BiSb<sub>3</sub>O<sub>9</sub> (P2<sub>1</sub>/m), W at the Sb position (W<sub>Sb</sub>), 2a site at x = 0, y = 0, z = 0, in equilibrium with the competing phases the host would decompose into
functional: r2SCAN with HSE06 band edges
remark: further charges may be stable
defect formation energy E^f for a mid-gap Fermi level: -0.20 eV

C<sub>16</sub>H<sub>18</sub>AuCl<sub>2</sub>NO<sub>2</sub> (P-1)
functional: r2SCAN+rVV10
electric field gradient asymmetry η at the nitrogen nucleus: 0.10
EFG tensor eigenvalue V<sub>zz</sub> for Au: 40.7 ×10²¹ V/m²
electric field gradient asymmetry η at the gold nucleus: 0.40

Y<sub>3</sub>Pt<sub>2</sub>AgIn<sub>3</sub> (P-62m)
functional: r²SCAN
EFG tensor eigenvalue V<sub>zz</sub> for Pt: 41.0 ×10²¹ V/m²
electric field gradient asymmetry η at the platinum nucleus: 0.00

BaAs2O6 (C2/c), W on As's site, site 4e at 0 0.69 0.25, in the growth that favours it most
functional: r2SCAN with HSE06 band edges
defect formation energy E^f for a mid-gap Fermi level: 0.84 eV

AuGaO2 (R-3m), 197Au Mössbauer spectrum
functional: r²SCAN
quadrupole splitting ΔE<sub>Q</sub> of Au: -1.82 mm/s
EFG tensor eigenvalue V<sub>zz</sub> for Au: -17.1 ×10²¹ V/m²
electric field gradient asymmetry η at the gold nucleus: 0.00

MgCd<sub>4</sub>Te<sub>5</sub> (I-4m2)
functional: r2SCAN+SOC
ratio of electrical conductivity to relaxation time at 600 K without doping: 1.7e-05 ×10¹⁸ per Ω m s

TiHg (P4/mmm)
functional: r²SCAN
abs(C<sub>Q</sub>) for Hg: 233 MHz
highest Hg NQR frequency: 116 MHz

orthorhombic InGaN<sub>2</sub>(010) [wurtzite (10-10)] on a trigonal GeO<sub>2</sub>(10-10) substrate
functional: r2SCAN+rVV10
interface separation energy: 1.89 J/m^2
interface dipole barrier: -0.88 eV

Nb<sub>2</sub>PdS<sub>6</sub> (C2/m), p-type transport
functional: HSE06+SOC
thermoelectric power at 600 K and a carrier density of 1e+19 cm⁻³: 5 uV/K

Sr<sub>2</sub>AuZn<sub>4</sub>Si<sub>3</sub> (P-4m2)
functional: r²SCAN
abs(C<sub>Q</sub>) for Au: 128 MHz
highest Au NQR frequency: 63.9 MHz

TlFe<sub>2</sub>AuCl<sub>8</sub> (P-1)
functional: r2SCAN+U+rVV10
conduction-band effective mass: 35.00 m0

Ca2Cu2Ag (C2/c), neutral Ca vacancy, Ca-rich
functional: r²SCAN
remark: ends as Cu on Ca's site beside a vacancy of Cu
formation energy: 1.68 eV

Ti<sub>2</sub>NbPt (P4<sub>2</sub>/mmc)
functional: r²SCAN
EFG tensor eigenvalue V<sub>zz</sub> for Pt: 4.59 ×10²¹ V/m²
electric field gradient asymmetry η at the platinum nucleus: 0.23

Mg(IO<sub>3</sub>)<sub>2</sub> (P2<sub>1</sub>)
functional: r²SCAN
Mg root mean square displacement (1D RMSD) at 0 K: 0.053 Å
I root mean square displacement (1D RMSD) at 0 K: 0.035 Å
O root mean square displacement (1D RMSD) at 0 K: 0.064 Å

Sr<sub>2</sub>NiAuAs<sub>2</sub> (P-6m2), 197Au Mössbauer spectrum
functional: r²SCAN
quadrupole splitting ΔE<sub>Q</sub> of Au: 4.77 mm/s
EFG tensor eigenvalue V<sub>zz</sub> for Au: 45.0 ×10²¹ V/m²
electric field gradient asymmetry η at the gold nucleus: 0.00

Y<sub>2</sub>GeO<sub>5</sub> (C2/c), p-type transport
functional: HSE06+SOC
thermoelectric power at 900 K and a carrier density of 1e+21 cm⁻³: 178 uV/K

Ca2BiHfO6 (R3)
functional: r²SCAN
Ca root mean square displacement (1D RMSD) at 0 K: 0.047 Å
Bi root mean square displacement (1D RMSD) at 0 K: 0.028 Å
Hf root mean square displacement (1D RMSD) at 0 K: 0.028 Å
O root mean square displacement (1D RMSD) at 0 K: 0.059 Å

BiInS<sub>2</sub> (C2/c), p-type transport
functional: HSE06+SOC
thermoelectric power at 600 K and a carrier density of 1e+18 cm⁻³: -3 uV/K
thermoelectric power at 600 K and a carrier density of 1e+19 cm⁻³: -3 uV/K
thermoelectric power at 600 K and a carrier density of 1e+20 cm⁻³: -3 uV/K
thermoelectric power at 600 K and a carrier density of 1e+21 cm⁻³: -5 uV/K

CoP<sub>2</sub>O<sub>6</sub> (C2/c), temp. 600 K
functional: r2SCAN+U
percent of heat-carrying phonon scattering due to four-phonon processes: 30
Wigner coherence term as a percentage of total κ<sub>L</sub>: 45

LiNd<sub>2</sub>IrO<sub>6</sub> (P2<sub>1</sub>/c)
functional: r²SCAN
u<sub>rms</sub>(Ir) along a at 298 K: 0.060 Å
rms vibrational amplitude of Ir in the b direction at 298 K: 0.060 Å
rms displacement of Ir along c at 298 K: 0.059 Å
u<sub>rms</sub>(O) along a at 298 K: 0.085 Å
rms vibrational amplitude of O in the b direction at 298 K: 0.082 Å
rms displacement of O along c at 298 K: 0.083 Å

CdAl<sub>4</sub>P<sub>4</sub>Se (R3m)
functional: r²SCAN
rms displacement of Cd along c at 298 K: 0.105 Å
rms vibrational amplitude of cadmium in a direction perpendicular to c at 298 K: 0.138 Å
rms displacement of Al along c at 298 K: 0.089 Å
rms vibrational amplitude of aluminum in a direction perpendicular to c at 298 K: 0.089 Å
rms displacement of P along c at 298 K: 0.086 Å
rms vibrational amplitude of phosphorus in a direction perpendicular to c at 298 K: 0.085 Å

La2ZnIrO6 (R-3)
functional: r2SCAN shifted to the HSE06 gap
real refractive index (589 nm): 1.18

FeNi<sub>5</sub>Pt<sub>6</sub> (Immm)
functional: r2SCAN+SOC
orbital magnetic moment of iron with spins along the b axis: 0.076 μB
m<sub>L</sub>(Fe) with spins along the a direction: 0.074 μB

C<sub>28</sub>H<sub>24</sub>N<sub>2</sub>S<sub>2</sub> (P-1)
functional: r2SCAN+rVV10 shifted to the HSE06 gap
V-number: 5.7